At the r2SCAN level, B1 Be2 O6 V1 (space group No. 5) shows an average sound velocity v_m of 5.45 km s⁻¹, a max. P-wave velocity V_P over all directions of 10.06 km s⁻¹, a slowest speed of sound in any crystal direction of 4.34 km s⁻¹, a characteristic acoustic impedance of the polycrystalline material of 28.4 MRayl and a κ_min (Cahill, 300 K) of 1.66 W/mK.